## LaNb3O9 (P21/m), (10-1) facet
r²SCAN results
γ_surf: 0.52 J m⁻²

## AgZnGaS3 (Cm), (51-2) surface
r²SCAN results
γ_surf: 0.49 J m⁻²

## Zr5Os (C2/m), (001) surface
r²SCAN results
γ_surf: 1.68 J m⁻²

## CsBi3Se5 (Pnma), (100) facet
r2SCAN+rVV10 results
γ_surf: 0.29 J m⁻²

## Sr2Ir2In (C2/c), (11-1) facet
r²SCAN results
γ_surf: 0.83 J m⁻²

## Ni3RhGa4 (R3), (10-11) facet, no spin
r²SCAN results
γ_surf: 1.44 J m⁻²

## Ca(N3)2 (Fddd), (021) facet
r²SCAN results
γ_surf: 0.33 J m⁻²

## InSbSe (Pnma), (001) facet
r²SCAN results
γ_surf: 0.33 J m⁻²

## Tb2TeS2 (Immm), (103) facet
r²SCAN results
γ_surf: 0.53 J m⁻²

## HgCd3Te4 (P-43m), (210) facet
r2SCAN+rVV10 results
γ_surf: 0.37 J m⁻²

## Rb2Li2GeO4 (P-1), (100) surface
r2SCAN+rVV10 results
γ_surf: 0.60 J m⁻²

## Ga5P3Te3 (Cm), (010) surface
r²SCAN results
γ_surf: 0.47 J m⁻²

## Nb8Mo (Fmmm), (010) facet
r2SCAN+rVV10 results
γ_surf: 2.77 J m⁻²

## Cs2Ba(TeO3)2 (R-3m), (0001) facet
r²SCAN results
γ_surf: 0.20 J m⁻²

## Fe3Ge2 (R-3m), (0001) facet
r²SCAN results
γ_surf: 1.40 J m⁻²

## CsNO3 (Pmmn), (101) surface
r2SCAN+rVV10 results
γ_surf: 0.26 J m⁻²